Calculated properties

DFT (PBEsol) run on tetragonal AuPdZr2 in P4/mmm, neutral gold vacancy (V_Au), 32-atom cell finished: mean density of states in a window of roughly ±0.4 eV centred on EF = 1.001 states/eV per atom
HSE06 hybrid DFT run on tetragonal Ca4NPd2 in I4/mmm, (100) facet, 4.7 Å film (remark: doubtful: it includes the strain energy of another functional's geometry) finished: γ_surf = 0.6 J m⁻²
B3PW91 run on tetragonal BaO in P4/nmm finished: calculated bandgap energy = 5.1 eV [experiment: BaO (Fm-3m): band gap = 4.2 eV (single crystal)]
HSE06 hybrid DFT run on tetragonal Ba4CaF10 in I4/m finished: formation energy = -4.0 eV/atom
HSE06 hybrid DFT run on TaIrCuNi3 in R3m finished: mean density of states in a window of roughly ±0.4 eV centred on EF = 0.530 states/eV per atom, VRH shear modulus G = 113.0 GPa, VRH-averaged elastic modulus E = 295.8 GPa, highest phonon frequency at q = 0 for the cell used in the calculation = 424.2 cm-1, formation energy referenced to the F-43m phases of TaIrCu4 and TaIrNi4 = 14.27 meV per atom, Voigt-Reuss-Hill Poisson ratio ν_VRH = 0.309
HSE06 hybrid DFT run on rhombohedral FH4Na5 in R-3m finished: calculated largest gap near EF = 4.772 eV, calculated E_gap (HOMO-LUMO) = 4.772 eV
DFT (PBEsol) run on trigonal AuCuPdSn2 in P3m1, (11-20) facet, 4.4 Å film finished: γ_surf = 0.8 J m⁻²
r2SCAN meta-GGA run on monoclinic Al3Co8In3Mn2 in Pm finished: crystallographic density Dx = 8.101 g/cm3, mean distance to the closest neighbouring atom = 2.468 Å, unit-cell parameter a = 7.218 Å, b lattice parameter = 4.149 Å, c-axis length = 7.308 Å, angle between the a and c axes of the conventional cell = 109.5 degrees
r2SCAN meta-GGA run on monoclinic AsCa2NZn in P2_1/m finished: volume = 20 Å3/atom
WC run on Ni2AgIn2, (0001) film, about 10 Å thick (on the ordered crystal's own axes), with Bi for the outermost In finished: mean density of states in a window of roughly ±0.2 eV centred on EF = 0.533 states/eV per atom
optPBE-vdW run on Ta4WMo5 in P4/mmm, (110) surface, 9.0 Å film (remark: doubtful: it includes the strain energy of another functional's geometry) finished: γ_surf = 2.8 J m⁻²
HSE06 hybrid DFT run on Cu3Au-type Cu3Pt, sodium-on-platinum substitution (Na_Pt), 25% Na finished: mean density of states in a window of roughly ±0.4 eV centred on EF = 0.229 states/eV per atom